Calculated properties

* AlN(0001), with NH2 on three in four of the top Al atoms and NH3 on the rest, then modified (NH2 replaced by Cl: 1.0 per nm²), recoil ejection of Cl from the surface, kick along the outward normal to the Cl atom, which has 1 Cl-Al bond to the surface and lies 0.22 Å below the highest atom, 1.00 nm² cell at 0 K, one trajectory after a recoil of 6.736 eV: r2SCAN molecular dynamics magnetic moment within the Cl's atomic spheres (at 68.78 fs) 0.00 μB